Formula	Case	Functional	Result
the gas-phase ligand exchange TiF4 + AlCl3 → TiClF3 + AlCl2F	-	ωB97X-D3(BJ)	Ti-F distance (reacting bond in the first reactant) 1.74 Å; Ti-F Mayer bond order (reacting bond in the first reactant) 0.98; Hirshfeld charge on the Ti in the first reactant 0.84 e; Al-Cl distance (reacting bond in the second reactant) 2.07 Å; Al-Cl Mayer bond order (reacting bond in the second reactant) 1.27; Hirshfeld charge on the Al in the second reactant 0.54 e
exchange reaction TiF4(g) + BCl3(g) → TiClF3(g) + BCl2F(g)	-	ωB97X-D3(BJ)	Ti-F distance (reacting bond in the first reactant) 1.74 Å; Ti-F Mayer bond order (reacting bond in the first reactant) 0.98; Hirshfeld charge on the Ti in the first reactant 0.84 e; B-Cl distance (reacting bond in the second reactant) 1.74 Å; B-Cl Mayer bond order (reacting bond in the second reactant) 1.33; Hirshfeld charge on the B in the second reactant 0.16 e
gaseous TiF2(NH3)⁻	doublet, anion of: amminedifluorotitanium	ωB97X-D3(BJ)	Ti-F distance (center to ligand) 1.852 Å; Ti-N distance 2.222 Å; F-Ti-F angle 136 degrees; smallest F-Ti-N angle 111 degrees; largest F-Ti-N angle 113 degrees
gaseous TiF4(NHMe2)	name: (dimethylamine)tetrafluorotitanium	ωB97X-D3(BJ)	Ti-F distance (center to ligand) 1.773 Å; Ti-N distance 2.285 Å; smallest F-Ti-F angle 98 degrees; largest F-Ti-F angle 119 degrees; smallest F-Ti-N angle 82 degrees; largest F-Ti-N angle 179 degrees
gaseous TiF	-	PBE0-D3(BJ)	Ti-F distance (centre to ligand) 1.798 Å; intrinsic atomic orbital charge on the central Ti 0.57 e; Bader charge on the central Ti 0.74 e
saddle point for the gas-phase TiF4 + Zn(C2H5)2 → Ti(C2H5)F3 + Zn(C2H5)F ligand-exchange reaction	singlet PES	ωB97X-D3(BJ)	Ti-F distance (breaking bond) 1.86 Å; Ti-F Mayer bond order (breaking bond) 0.70; Zn-C distance (breaking bond) 2.05 Å; Zn-C Mayer bond order (breaking bond) 0.61; Ti-C distance (forming bond) 2.41 Å; Ti-C Mayer bond order (forming bond) 0.49
TiF4 + SiH2Cl2 → Ti(SiHCl2)F3 + HF (silylation, gas phase)	-	ωB97X-D3(BJ)	Ti-F distance (reacting bond in the first reactant) 1.74 Å; Ti-F Mayer bond order (reacting bond in the first reactant) 0.98; Hirshfeld charge on the Ti in the first reactant 0.84 e; H-Si distance (reacting bond in the second reactant) 1.47 Å; H-Si Mayer bond order (reacting bond in the second reactant) 0.94
reactant complex (RC) for the insertion reaction TiF4 + SiF2 → Ti(SiF3)F3 in the gas phase	calculated as a singlet	ωB97X-D3(BJ)	Ti-F distance (bond that the reaction breaks) 1.92 Å; Ti-F Mayer bond order (bond that the reaction breaks) 0.50; Ti-Si distance (bond that the reaction forms) 3.09 Å; Ti-Si Mayer bond order (bond that the reaction forms) 0.03; Si-F distance (bond that the reaction forms) 1.96 Å; Si-F Mayer bond order (bond that the reaction forms) 0.43
gaseous TiF3(NMe2)⁺	doublet, cation of: (dimethylamido)trifluorotitanium	ωB97X-D3(BJ)	Ti-F distance (center to ligand) 1.719 Å; Ti-N distance 2.044 Å; smallest F-Ti-F angle 113 degrees; largest F-Ti-F angle 115 degrees; smallest F-Ti-N angle 103 degrees; largest F-Ti-N angle 105 degrees
gas-phase TiF4 + CH3 → TiF3 + CH3F abstraction transition state	on the doublet potential energy surface	ωB97X-D3(BJ)	Ti-F distance (breaking bond) 1.85 Å; Ti-F Mayer bond order (breaking bond) 0.61; C-F distance (forming bond) 1.89 Å; C-F Mayer bond order (forming bond) 0.27